Simulation summary

crystal & space group & theory & result \\
\hline
Hf$_{2}$TiPdN & P4/mmm & r²SCAN & formation energy -1.06 eV/atom \\
Zn$_{2}$VO$_{4}$(OH) & Pnma & r²SCAN & distance to the next valence band 0.00 eV \\
Li$_{3}$SnV$_{4}$O$_{12}$ & P1 & r2SCAN+U & nearest neighbours (V–O) 1.66 Å; nearest neighbours (Sn–O) 2.00 Å; nearest neighbours (Li–O) 2.01 Å \\
Y$_{2}$AuGa & Amm2 & r²SCAN & wavelength (dip in reflectance) 660 nm; reflectance (dip in reflectance) 53 % \\